{"formula": "YAl2Si2", "sg": "P4/mmm, tetragonal", "xc": "DFT-r2SCAN", "magnetic moment [μB/atom]": 0.00}
{"formula": "Na2LiCuTe2", "sg": "P-4m2", "xc": "DFT-r2SCAN", "magnetic moment [μB/atom]": 0.00}